{"compound": "ZnInGaO4", "space_group": "R3m", "system": "Be on Zn's site, ordered model, neutral, 1e20 defects/cm³, 300 K, relaxation-time approximation", "method": "r2SCAN + T-matrix and Boltzmann transport", "remark": "this method missed its lab check; the real, disordered material conducts heat much less well", "phonon MFP Λ at κ_cum/κ_L = 50% [nm]": 190}